SnPb2SSe2 (P-3m1); PBEsol; G_VRH: 31.58 GPa; polycrystalline Young's modulus (Hill): 79.77 GPa; C11: 96.12 GPa; C12: 28.38 GPa; C13: 43.74 GPa; C33: 81.15 GPa
LiHfNO (No. 59); SevenNet-l3i5+D3(BJ) (machine-learned potential) (remark: doubtful: the cell is unstable against strain in DFT); G_VRH: 66.16 GPa; polycrystalline Young's modulus (Hill): 170.0 GPa; polycrystalline Poisson's ratio ν (Hill average): 0.285; vL (polycrystal): 5.079 km s⁻¹; speed of sound (shear waves, polycrystal): 2.786 km s⁻¹; Debye temperature ΘD from the average sound velocity: 422.4 K
Ti4PdAg (Cmmm); MACE-MPA-0 (machine-learned potential); G_VRH: 42.88 GPa; polycrystalline Young's modulus (Hill): 116.2 GPa; polycrystalline Poisson's ratio ν (Hill average): 0.354; vL (polycrystal): 5.296 km s⁻¹; speed of sound (shear waves, polycrystal): 2.515 km s⁻¹; Debye temperature ΘD from the average sound velocity: 330.4 K
strontium oxide (No. 194), initial space group P63/mmc; PBEsol; G_VRH: 25.72 GPa; polycrystalline Young's modulus (Hill): 69.31 GPa; ΔE relative to the B1 phase: 73.65 meV per atom; polycrystalline Poisson's ratio ν (Hill average): 0.347 [experimental value: SrO (Fm-3m): Young's modulus = 142.3 GPa (300 K, Hill average of single-crystal elastic constants); SrO (cubic, Fm-3m): shear modulus = 59 GPa (polycrystal, 293 K); SrO (rock salt, Fm-3m): Poisson's ratio = 0.212 (single crystal, 300 K, Hill average from single-crystal constants, ultrasonic pulse)]
ordered Mg0.25Hg0.75S (No. 156); LDA; G_VRH: 16.21 GPa; polycrystalline Young's modulus (Hill): 44.89 GPa; C11: 88.58 GPa; C12: 57.95 GPa; C13: 48.70 GPa; C33: 97.42 GPa
AgCuAl2Te4 (I-42m); PET-OMat-S+D3(BJ) (machine-learned potential); G_VRH: 16.80 GPa; polycrystalline Young's modulus (Hill): 45.62 GPa; C11: 66.13 GPa; C12: 48.88 GPa; C13: 45.03 GPa; C33: 69.61 GPa
CuTeF6 (No. 225); SevenNet-0 (machine-learned potential); G_VRH: 20.76 GPa; polycrystalline Young's modulus (Hill): 56.83 GPa; C11: 135.9 GPa; C12: 40.39 GPa; C44: 10.95 GPa; polycrystalline Poisson's ratio ν (Hill average): 0.369
Rh2PtIn (No. 139); PET-MAD-S 1.6 (machine-learned potential); G_VRH: 70.74 GPa; polycrystalline Young's modulus (Hill): 190.2 GPa; C11: 275.9 GPa; C12: 149.7 GPa; C13: 179.8 GPa; C33: 260.6 GPa
Sn6STe5 (No. 164); LDA; G_VRH: 33.68 GPa; polycrystalline Young's modulus (Hill): 82.87 GPa; C11: 94.42 GPa; C12: 23.63 GPa; C13: 37.40 GPa; C33: 75.52 GPa
ordered Al0.4In0.6N (No. 44); PET-OMAD-S (machine-learned potential); G_VRH: 68.49 GPa; polycrystalline Young's modulus (Hill): 179.1 GPa; polycrystalline Poisson's ratio ν (Hill average): 0.307; empirical-model Hv: 10.34 GPa; vL (polycrystal): 6.487 km s⁻¹; speed of sound (shear waves, polycrystal): 3.420 km s⁻¹
ordered YTa0.5Nb0.5Se4 (No. 5); PET-OMAD-S (machine-learned potential); G_VRH: 27.00 GPa; polycrystalline Young's modulus (Hill): 71.12 GPa; polycrystalline Poisson's ratio ν (Hill average): 0.317; vL (polycrystal): 4.005 km s⁻¹; speed of sound (shear waves, polycrystal): 2.072 km s⁻¹; Debye temperature ΘD from the average sound velocity: 239.9 K
ordered NbAs0.25P0.75 (No. 25); PET-MAD-S 1.6 (machine-learned potential); G_VRH: 97.00 GPa; polycrystalline Young's modulus (Hill): 243.8 GPa; polycrystalline Poisson's ratio ν (Hill average): 0.257; vL (polycrystal): 6.582 km s⁻¹; speed of sound (shear waves, polycrystal): 3.767 km s⁻¹; Debye temperature ΘD from the average sound velocity: 490.6 K
Co5Ni (No. 123); MEAM (force field); G_VRH: 87.96 GPa; polycrystalline Young's modulus (Hill): 229.8 GPa; C11: 329.9 GPa; C12: 106.8 GPa; C13: 156.2 GPa; C33: 281.2 GPa
ScRhAu4 (No. 12); PET-OMAD-S (machine-learned potential); G_VRH: 47.83 GPa; polycrystalline Young's modulus (Hill): 130.9 GPa; polycrystalline Poisson's ratio ν (Hill average): 0.368; vL (polycrystal): 3.824 km s⁻¹; speed of sound (shear waves, polycrystal): 1.746 km s⁻¹; Debye temperature ΘD from the average sound velocity: 230.1 K
BeHgS2 (R3m); PET-OMAD-S (machine-learned potential); G_VRH: 28.98 GPa; polycrystalline Young's modulus (Hill): 76.29 GPa; polycrystalline Poisson's ratio ν (Hill average): 0.316; vL (polycrystal): 4.260 km s⁻¹; speed of sound (shear waves, polycrystal): 2.208 km s⁻¹; Debye temperature ΘD from the average sound velocity: 275.2 K
In2Al4N5P (No. 156); PET-OMat-S (machine-learned potential); G_VRH: 60.79 GPa; polycrystalline Young's modulus (Hill): 158.4 GPa; C11: 213.0 GPa; C12: 86.73 GPa; C13: 85.53 GPa; C33: 268.9 GPa
CaLa2ZrO6 (No. 146); SevenNet-l3i5 (machine-learned potential); G_VRH: 49.95 GPa; polycrystalline Young's modulus (Hill): 128.8 GPa; C11: 211.1 GPa; C12: 104.0 GPa; C13: 58.86 GPa; C33: 115.0 GPa
Mn2RuSi (No. 47); PET-OMat-S (machine-learned potential); G_VRH: 130.1 GPa; polycrystalline Young's modulus (Hill): 315.8 GPa; polycrystalline Poisson's ratio ν (Hill average): 0.213; vL (polycrystal): 6.602 km s⁻¹; speed of sound (shear waves, polycrystal): 3.985 km s⁻¹; Debye temperature ΘD from the average sound velocity: 571.2 K
ordered Sn0.5Ge0.25Si0.25 (No. 115); PET-OMAD-S (machine-learned potential); G_VRH: 27.50 GPa; polycrystalline Young's modulus (Hill): 70.54 GPa; C11: 95.54 GPa; C12: 25.35 GPa; C13: 41.44 GPa; C33: 78.91 GPa
NbIrIn (No. 189); PET-OMat-S (machine-learned potential); G_VRH: 68.08 GPa; polycrystalline Young's modulus (Hill): 181.5 GPa; C11: 286.0 GPa; C12: 173.1 GPa; C13: 106.6 GPa; C33: 292.1 GPa
VTaP2 (No. 26); PET-MAD-S 1.6 (machine-learned potential); G_VRH: 114.8 GPa; polycrystalline Young's modulus (Hill): 275.5 GPa; polycrystalline Poisson's ratio ν (Hill average): 0.200; vL (polycrystal): 6.079 km s⁻¹; speed of sound (shear waves, polycrystal): 3.721 km s⁻¹; Debye temperature ΘD from the average sound velocity: 499.1 K
HfTaIr4Zn2 (No. 123); PET-OMat-S (machine-learned potential); G_VRH: 81.52 GPa; polycrystalline Young's modulus (Hill): 217.7 GPa; C11: 294.7 GPa; C12: 163.6 GPa; C13: 197.1 GPa; C33: 276.4 GPa
TlCdInI2Br4 (No. 5); MACE-MPA-0 (machine-learned potential); G_VRH: 5.31 GPa; polycrystalline Young's modulus (Hill): 14.13 GPa; maximum zone-centre phonon frequency ω_max of the modelled cell: 161.9 cm-1; mixing enthalpy with respect to P312 TlCdInBr6 and P312 TlCdInI6: -3.580 meV per atom; polycrystalline Poisson's ratio ν (Hill average): 0.331; vL (polycrystal): 2.109 km s⁻¹
Mg3Pd2CuGa3 (No. 189); PET-OMat-S (machine-learned potential); G_VRH: 35.68 GPa; polycrystalline Young's modulus (Hill): 93.20 GPa; C11: 141.5 GPa; C12: 59.46 GPa; C13: 65.52 GPa; C33: 83.07 GPa